Calculated properties

Within r2SCAN ΔSCF, a Ga substitutional on Al complexed with a Li substitutional on Al in 2H-AlN (charge -2, atom: Li with 4 N at 2.01 to 2.06 Å, part of the defect) (remark: such values missed their lab check, which had only other elements) is found to have a Li 1s core-level binding energy shift relative to substitutional Li on the Al site in charge state -2 of -0.02 eV, an initial-state term of ΔE_B(Li 1s) (reference: Li on the Al site, defect charge -2) of -0.01 eV and a final-state screening term in ΔE_B(Li 1s) relative to Li_Al(q = -2) of -0.01 eV.